Computed values

Task: estimate the HSE06 ΔSCF on r2SCAN geometries result for the silicon-hydrogen pair (Si_Al–H_i) in zinc-blende aluminium arsenide (charge 0, atom: As with 3 Al at 2.46 Å and 1 Si at 2.84 Å, 2.8 Å from the defect) (remark: such values missed their lab check; one k-point can split like atoms by about 0.3 eV).
Answer: As 3d binding energy shift with respect to the pristine bulk -0.38 eV

Task: estimate the PBEsol ΔSCF on r2SCAN geometries result for the copper-tin pair (Cu_Ga–Sn_Ga) in zinc-blende gallium monoarsenide in F-43m (charge -1, atom: As with 1 Cu at 2.35 Å, 2 Ga at 2.44 Å and 1 Sn at 2.58 Å, 2.3 Å from the defect) (remark: such values missed their lab check; one k-point can split like atoms by about 0.3 eV).
Answer: As 3d binding energy shift with respect to the pristine bulk -0.33 eV

Q: What does r2SCAN ΔSCF on HSE06 geometries give for an As atom (bonded to 1 Al at 2.43 Å and 3 Ga at 2.45 to 2.46 Å; 4.0 Å from the defect's centre; 4.9 Å into the Al0.25Ga0.75As from the interface) at Ga on As's site (charge 0; spin moment 2 μB; 4.9 Å into the Al0.25Ga0.75As from the interface) in a stack of pseudomorphic Al0.25Ga0.75As/GaAs(001) (remark: atoms' shifts narrowly missed their lab check; one small model of the interface; the alloy is an ordered stand-in; the mean of any spin-split line; includes this model's interface dipole)?
A: The As 3d core-level shift relative to the mean binding energy inside defect-free GaAs is -0.21 eV.

Task: estimate the r2SCAN ΔSCF result for the arsenic-vacancy pair (As_Si–V_Si) in 4H-carborundum in P6_3mc (4H polytype, charge -3, on the Si site with 4 C at 1.88 to 1.89 Å and the Si site with 4 C at 1.89 to 1.90 Å, atom: As with 4 C at 1.82 to 1.96 Å, part of the defect) (remark: such values missed their lab check).
Answer: ΔEB(As 3d) relative to As_Si (q = +1) -1.96 eV, As 3d BE shift due to initial-state effects, relative to the As-on-Si defect at q = +1 -1.90 eV and As 3d XPS shift due to final-state effects (referenced to arsenic substituting for silicon in the +1 charge state) -0.06 eV

Task: estimate the PBEsol ΔSCF on r2SCAN geometries result for the arsenic-arsenic pair (As_B–As_B) in c-boron monoarsenide (charge 0, atom: As with 2 B at 1.97 Å and 4 As at 2.39 to 2.79 Å, bonded to the defect's own As) (remark: such values missed their lab check; one k-point can split like atoms by about 0.3 eV; less sure, as charge may have moved towards the hole).
Answer: As 3d binding energy shift with respect to the pristine bulk -1.31 eV

Task: estimate the r2SCAN ΔSCF on HSE06 geometries result for an As atom (bonded to 1 As at 2.47 Å, 1 Ga at 2.51 Å and 2 In at 2.65 to 2.68 Å; bonded to the added As; 6.8 Å into the In0.5Ga0.5As from the interface) at As on Ga's site with added H (charge +1; 8.8 Å into the In0.5Ga0.5As from the interface) in a stack of Al2O3/In0.5Ga0.5As(001) stack (As-terminated substrate) (remark: atoms' shifts narrowly missed their lab check; one small model of the interface; the alloy is an ordered stand-in).
Answer: As 3d core-level shift relative to the mean binding energy inside defect-free In0.5Ga0.5As 0.63 eV

Q: What does PBEsol ΔSCF on r2SCAN geometries give for the aluminum-arsenic pair (Al_Ge–As_Ge) in rutile germanium(IV) oxide in P4_2/mnm (charge 0, atom: As with 6 O at 1.80 to 1.87 Å, part of the defect) (remark: such values missed their lab check)?
A: The ΔEB(As 3d) relative to As_Ge (q = +1) is -0.40 eV.